{"compound": "Cu4GeTe5", "space_group": "R-3m", "method": "PBEsol", "incompressibility [GPa]": 80}